First-principles data

formula & case & theory & remark & result \\
\hline
clean p(2×2)-reconstructed Ge(100) surface with asymmetric (buckled) dimers after uptake of 0.8 O atoms/nm² & 1.28 nm² cell & r2SCAN+rVV10 & a rebuilt layer, which a real surface needn't reach & Bader charge state (average net charge) of newly added O attached to 2 Ge -1.25 e; d(O-Ge), mean for added O bonded to 2 Ge 1.794 Å \\
Si(100)-(2×1) passivated with one H per dimer atom (two per dimer) at an adsorbed HF coverage of 1.7 per nm² & 1.18 nm² cell & r2SCAN+rVV10 & a rebuilt layer, which a real surface needn't reach & Bader charge state (average net charge) of newly added H attached to 1 Si -0.67 e; d(H-Si), mean for added H bonded to 1 Si 1.493 Å \\
initially bare Al(110), after adsorbing 4.4 Br per nm² & 0.90 nm² cell & r2SCAN+rVV10 & - & Bader charge state (average net charge) of newly added Br attached to 2 Al -0.82 e; d(Br-Al), mean for added Br bonded to 2 Al 2.517 Å \\
restructured a-SiO2 terminated by free OH after adsorption of 0.7 HF molecules per nm² & 1.45 nm² cell & r2SCAN+rVV10 & a rebuilt layer, which a real surface needn't reach; one patch of a glass that a learned potential made & Bader charge state (average net charge) of newly added H attached to 1 O 0.62 e; d(H-O), mean for added H bonded to 1 O 0.968 Å \\
F-bearing a-Al2O3 + 1.8 HF(ads)/nm² in a rearranged geometry & 1.11 nm² cell & r2SCAN+rVV10 & a rebuilt layer, which a real surface needn't reach; one patch of a glass that a learned potential made & Bader charge state (average net charge) of newly added H attached to 1 O 0.66 e; d(H-O), mean for added H bonded to 1 O 0.975 Å \\
fluorinated bixbyite In2O3(111), with 3.4 bridging F per nm², after adsorbing 3.4 HF per nm² & 1.78 nm² cell & r2SCAN+rVV10 & a rebuilt layer, which a real surface needn't reach & Bader charge state (average net charge) of newly added F attached to 3 In -0.79 e; d(F-In), mean for added F bonded to 3 In 2.216 Å \\
Si0.5Ge0.5(100)-(2×1), with one H on each dimer atom, after replacing 6.5 H per nm² by Cl & 1.23 nm² cell & r2SCAN+rVV10 & one random arrangement of the alloy & Bader charge state (average net charge) of newly added Cl attached to 1 Si -0.75 e; d(Cl-Si), mean for added Cl bonded to 1 Si 2.046 Å \\
hydroxylated wurtzite ZnO(0001) with 5.6 bridging OH per nm², after adsorbing 7.4 HF per nm² & 1.08 nm² cell & r2SCAN+rVV10 & a rebuilt layer, which a real surface needn't reach; the polar slab has an unscreened field & Bader charge state (average net charge) of newly added F attached to 2 Zn -0.79 e; d(F-Zn), mean for added F bonded to 2 Zn 2.092 Å \\